Simulation summary

Task: estimate the DFT (PBEsol) result for SnGe3Te4 [Pmmm].
Answer: lowest optical phonon at the zone centre (negative if imaginary) -73.58 cm⁻¹